At the transition-state theory on r2SCAN+rVV10 level, the reaction Si-H + CH3OH → Si-OCH3 + H2 of one molecule with one Si-H bond in hydrogenated amorphous silicon carbonitride (SiCN:H) with 39% H (modelled as Si36N22C28H54) (at one 1.5 Å bond picked as typical, with the attacked Si bonded to 1 H, 1 N and 2 C, and the leaving H to 1 Si) (remark: not checked against measurements; the glass is a bond-switching model; no tunnelling or back reaction) shows a base-10 logarithm of the ZPE-inclusive rate prefactor in s⁻¹ at 900 °C of 11.3.
At the ωB97M-V//ωB97X-D3(BJ) level, gaseous In(MeCp)Me⁻ (rearranged, anion of: methyl(methylcyclopentadienyl)indium) shows a multiplicity of the most stable spin state of 1.